ωB97M-V//ωB97X-D3(BJ) predicts that the gas-phase ion-pair formation e⁻ + TeOF2 → TeOF⁺ + F⁻ + e⁻ (remark: not checked against measurements) has a 0 K thermochemical threshold energy of 10.19 eV. PBE0-D3(BJ)//ωB97X-D3(BJ) predicts that dissociative electron ionisation of an isolated NOI molecule into NO⁺, atomic iodine and 2 outgoing electrons (remark: not checked against measurements) has a 0 K thermochemical threshold energy of 10.31 eV. PBE0-D3(BJ)//ωB97X-D3(BJ) gives the gas-phase dissociative electron attachment e⁻ + TeH(SiMe3) → Te(SiMe3) + H⁻ (remark: not checked against measurements) a 0 K thermochemical threshold energy of 2.10 eV. CCSD(T)//ωB97X-D3(BJ) gives the production of NH2⁻ plus Ir(NH2) by dissociative attachment of a free electron to vapor-phase Ir(NH2)2 (remark: not checked against measurements) a 0 K thermochemical threshold energy of 2.99 eV. r²SCAN-D4//ωB97X-D3(BJ) predicts that the gas-phase dissociative electron attachment e⁻ + SiMe2(tBu) → SiMe2 + tBu⁻ (remark: not checked against measurements) has a 0 K thermochemical threshold energy of 2.53 eV. PBE0-D3(BJ)//ωB97X-D3(BJ) predicts that the gas-phase dissociative ionization e⁻ + GaH2(OEt) → GaH2⁺ + OEt + 2 e⁻ (remark: not checked against measurements; a structure keeps a stray imaginary mode) has a 0 K thermochemical threshold energy of 10.82 eV. B2GP-PLYP-D3(BJ)//ωB97X-D3(BJ) predicts that the gas-phase dissociative ionization e⁻ + ZrO(OH) → ZrO⁺ + OH + 2 e⁻ (remark: not checked against measurements) has a 0 K thermochemical threshold energy of 11.93 eV. ωB97M-V//ωB97X-D3(BJ) gives the gas-phase dissociative electron attachment e⁻ + SiMe3(O2CH) → SiMe3 + O2CH⁻ (remark: not checked against measurements) a 0 K thermochemical threshold energy of 2.00 eV. CCSD(T)//ωB97X-D3(BJ) gives the gas-phase ion-pair formation e⁻ + SiH(OMe)3 → Si(OMe)3⁺ + H⁻ + e⁻ (remark: not checked against measurements) a 0 K thermochemical threshold energy of 9.46 eV. ωB97M-V//ωB97X-D3(BJ) predicts that the gas-phase dissociative electron attachment e⁻ + tBuNHNH2 → (CH3)3CNNH2⁻ + H (parent molecule: tert-butylhydrazine) (remark: not checked against measurements) has a 0 K thermochemical threshold energy of 3.35 eV. r²SCAN-D4//ωB97X-D3(BJ) predicts that dissociative electron ionisation of an isolated InH2 molecule into InH⁺, atomic hydrogen and 2 outgoing electrons (remark: not checked against measurements) has a 0 K thermochemical threshold energy of 9.44 eV. r²SCAN-D4//ωB97X-D3(BJ) gives the gas-phase dissociative electron attachment e⁻ + HfCpF3 → HfCpF2 + F⁻ (remark: not checked against measurements) a 0 K thermochemical threshold energy of 3.44 eV. CCSD(T)//ωB97X-D3(BJ) gives the F⁻ + CCl2I⁺ ion-pair channel of gas-phase CFCl2I under electron impact (remark: not checked against measurements) a 0 K thermochemical threshold energy of 8.86 eV. PBE0-D3(BJ)//ωB97X-D3(BJ) gives the gas-phase dissociative ionization e⁻ + SiH3Et → SiH2Et + H⁺ + 2 e⁻ (remark: not checked against measurements) a 0 K thermochemical threshold energy of 17.36 eV. B2GP-PLYP-D3(BJ)//ωB97X-D3(BJ) predicts that the gas-phase dissociative ionization e⁻ + Ru(CO)2(N2) → Ru(CO)2 + N2⁺ + 2 e⁻ (remark: not checked against measurements) has a 0 K thermochemical threshold energy of 16.49 eV. r²SCAN-D4//ωB97X-D3(BJ) predicts that the gas-phase dissociative electron attachment e⁻ + Zn(OMe)2 → Zn(OMe)⁻ + OCH3 (remark: not checked against measurements) has a 0 K thermochemical threshold energy of 1.70 eV. ωB97M-V//ωB97X-D3(BJ) gives the gas-phase dissociative ionization e⁻ + i-C3F7CN → i-C3F7⁺ + CN + 2 e⁻ (parent molecule: heptafluoroisobutyronitrile) a 0 K thermochemical threshold energy of 14.83 eV. PBE0-D3(BJ)//ωB97X-D3(BJ) predicts that the gas-phase dissociative ionization e⁻ + MoCp(CO)(NO) → MoCp(CO) + NO⁺ + 2 e⁻ (remark: not checked against measurements; a ground state's spin is unsure) has a 0 K thermochemical threshold energy of 12.90 eV. CCSD(T)//ωB97X-D3(BJ) gives dissociative electron ionisation of an isolated TaCl5 molecule into TaCl4⁺, atomic chlorine and 2 outgoing electrons (remark: not checked against measurements) a 0 K thermochemical threshold energy of 10.74 eV. ωB97M-V//ωB97X-D3(BJ) predicts that the gas-phase dissociative electron attachment e⁻ + YCp2 → YCp⁻ + Cp (remark: not checked against measurements) has a 0 K thermochemical threshold energy of 3.78 eV. CCSD(T)//ωB97X-D3(BJ) predicts that F⁻ formation from gas-phase SnF by electron attachment with loss of atomic Sn (remark: not checked against measurements; an atom's spin-orbit lowering may be too small) has a 0 K thermochemical threshold energy of 1.55 eV. CCSD(T)//ωB97X-D3(BJ) gives the Cl-loss channel forming SbCl(NCO)⁻ in DEA to gaseous SbCl2(NCO) (remark: not checked against measurements) a 0 K thermochemical threshold energy of 1.38 eV. r²SCAN-D4//ωB97X-D3(BJ) predicts that the gas-phase dissociative ionization e⁻ + MeC≡CMe → CH3CC + CH3⁺ + 2 e⁻ (parent molecule: 2-butyne) has a 0 K thermochemical threshold energy of 15.29 eV. r²SCAN-D4//ωB97X-D3(BJ) predicts that the gas-phase DEA reaction CFClBr + e⁻ → CFCl + Br⁻ (remark: not checked against measurements) has a 0 K thermochemical threshold energy of -1.15 eV. r²SCAN-D4//ωB97X-D3(BJ) gives the I-loss channel forming YI(OH)⁻ in DEA to gaseous YI2(OH) (remark: not checked against measurements) a 0 K thermochemical threshold energy of 2.98 eV. PBE0-D3(BJ)//ωB97X-D3(BJ) predicts that the O⁻ + PCl⁺ ion-pair channel of gas-phase POCl under electron impact (remark: not checked against measurements) has a 0 K thermochemical threshold energy of 14.17 eV. PBE0-D3(BJ)//ωB97X-D3(BJ) predicts that F⁺ fragment ion production via e⁻ + CFBr → CBr + F⁺ + 2e⁻ in the gas phase has a 0 K thermochemical threshold energy of 22.37 eV. PBE0-D3(BJ)//ωB97X-D3(BJ) gives the gas-phase dissociative electron attachment e⁻ + NEt2 → NEt + C2H5⁻ (parent molecule: diethylaminyl radical) (remark: not checked against measurements) a 0 K thermochemical threshold energy of 3.47 eV. PBE0-D3(BJ)//ωB97X-D3(BJ) gives the gas-phase ion-pair formation e⁻ + InF3(NCMe) → InF3⁻ + MeCN⁺ + e⁻ (NCMe: acetonitrile) (remark: not checked against measurements) a 0 K thermochemical threshold energy of 10.40 eV. r²SCAN-D4//ωB97X-D3(BJ) predicts that dissociative electron capture by gaseous Co(SiCl3)(CO) to form the Co(SiCl3)⁻ anion and neutral CO (remark: not checked against measurements; a ground state's spin is unsure) has a 0 K thermochemical threshold energy of 0.04 eV. PBE0-D3(BJ)//ωB97X-D3(BJ) predicts that Cl⁺ fragment ion production via e⁻ + TiClBr3 → TiBr3 + Cl⁺ + 2e⁻ in the gas phase (remark: not checked against measurements) has a 0 K thermochemical threshold energy of 16.77 eV. PBE0-D3(BJ)//ωB97X-D3(BJ) gives the gas-phase dissociative ionization e⁻ + Si(NMe2)2(OMe) → Si(NMe2)(OMe) + NMe2⁺ + 2 e⁻ (remark: not checked against measurements; a ground state's spin is unsure; the ion is taken intact, though it has a lower isomer) a 0 K thermochemical threshold energy of 10.59 eV.